Calculated properties

r2SCAN run on RbCrSe2 (R3m) finished: magnetic moment = 0.75 μB/atom
PBE run on Bi2GeO5 (Cmc21) finished: magnetic moment = 0.00 μB/atom
PBEsol run on InO₃H₃ (No. 9) finished: magnetic moment = 0.00 μB/atom
r2SCAN+D4 run on Lu₃TeS₂Br₃ (No. 11) finished: magnetic moment = 0.00 μB/atom